First-principles data

Si, substitutional bismuth paired with substitutional gold, charge +1, spin 3/2, about C3v symmetry, nucleus: Au with 3 Si at 2.41 Å and 1 Bi at 2.75 Å, part of the defect and with the most spin by r²SCAN on HSE06 geometries (remark: transition-metal guests' couplings missed their lab check; the ground state is unsure; the orbital term is left out, and may be large) → isotropic HFCC of gold-197 9.18 MHz, ¹⁹⁷Au anisotropic hyperfine coupling b (A$_{∥}$ = a + 2b) -4.36 MHz